Computed values

TaCo2Si2 [I4/mmm], +2.4% biaxial strain parallel to (100), zero out-of-plane strain by SG4 -> N(E) within ~0.2 eV of EF 0.504 states/eV per atom, E_strain 22.22 meV atom⁻¹, mean in-plane stress (negative in compression) 11.47 GPa
Fe4Pt4Ni [I4/mmm] by DFT-r2SCAN -> N(E) within ~0.2 eV of EF 0.845 states/eV per atom, spin polarization P close to the Fermi level -64.94 %, highest spin moment of any atom 3.126 μ_B
SbBSe [R-3m], +1.5% biaxial strain in the (0001) plane by DFT-r2SCAN -> N(E) within ~0.2 eV of EF 0.129 states/eV per atom
SnCd3S3Se [P4/mmm], constrained to the Cd3ZnS3Se lattice by DFT-HSE06 -> N(E) within ~0.2 eV of EF 0.099 states/eV per atom
Sc3As2Se [P-3m1] by DFT-r2SCAN -> N(E) within ~0.2 eV of EF 0.283 states/eV per atom, Hill shear modulus 60.41 GPa, E_VRH 147.7 GPa, elastic modulus C11 166.4 GPa, elastic modulus C12 46.04 GPa, elastic modulus C13 55.44 GPa
SnGe2S4Te2 [Cm] by MS-PBEl -> N(E) within ~0.2 eV of EF 0.193 states/eV per atom
AlGaPd2Cd4 [P-6m2] by DFT (LDA) -> N(E) within ~0.2 eV of EF 0.223 states/eV per atom
Al4Fe3 [I4/mmm] by DFT-PBEsol -> N(E) within ~0.2 eV of EF 0.391 states/eV per atom, spin polarization P close to the Fermi level 29.67 %, highest spin moment of any atom 1.815 μ_B
Pd3Sc2Y [P4/mmm], at a pressure of 2.5 GPa by DFT-PBEsol -> N(E) within ~0.2 eV of EF 0.667 states/eV per atom
Ge2SnTe4 [C2/m], -2.4% biaxial strain parallel to (001), zero out-of-plane strain by DFT-r2SCAN -> N(E) within ~0.2 eV of EF 0.352 states/eV per atom, mean in-plane stress (negative in compression) -2.382 GPa
Ti2Co2Cu2InAl [P-4m2] by DFT-r2SCAN -> N(E) within ~0.2 eV of EF 0.869 states/eV per atom
Pd2NiTi3Ge2Si [Amm2] by DFT-r2SCAN -> N(E) within ~0.2 eV of EF 0.522 states/eV per atom
Ti2TaC [P63/mmc], at 10 GPa by MGGAC -> N(E) within ~0.2 eV of EF 0.768 states/eV per atom
Zn4Cu3Ag [P4/mmm] by DFT-r2SCAN -> N(E) within ~0.2 eV of EF 0.233 states/eV per atom
Cu3AsSe4 [P-43m], uniaxial [001] strain of -3% by DFT (LDA) -> N(E) within ~0.2 eV of EF 0.423 states/eV per atom
Mn6CN2 [P-31m], at 15 GPa by DFT-r2SCAN -> N(E) within ~0.2 eV of EF 0.467 states/eV per atom, spin polarization P close to the Fermi level 12.13 %, highest spin moment of any atom 2.323 μ_B